crystal, space group, theory, remark, net magnetic moment μ [μB/atom]
PbHfF6, Cmme, r2SCAN, -, 0.0
In4Se5, C2, r²SCAN+rVV10, -, 0.0
DyMg2Rh3, P4/mmm, r2SCAN, 4f moments left out, 0.0
antiperovskite Li3HTe, -, r2SCAN, -, 0.0
MnFe6Ge2, P-3m1, r2SCAN, -, 0.0
AsSe2, C2/m, r2SCAN, -, 0.0
tetragonal BaO2, I4/mmm, r2SCAN, -, 0.0
KBeN, I4/mmm, r2SCAN, -, 0.0
Ag2Cr3Hf4Si3O24, Pnc2, r2SCAN, -, 0.0
Cs2WOF6, Cc, HSE06, -, 0.0
Ba8SrO9, I4/mmm, HSE06, -, 0.0
Ca8Cr3IrV4O24, P-1, r²SCAN+U, the magnetic order is undecided, 0.1